DFT results

- underdense amorphous InGaZnO4 of density 5.53 g/cm³, O atom (bonded to 4 In at 2.20 to 2.23 Å), defect-free, quenched sample 5: r2SCAN (remark: such values missed their lab check; a learned potential made the glass) quadrupole coupling C_Q of ¹⁷O -1.69 MHz, field-gradient asymmetry η 0.81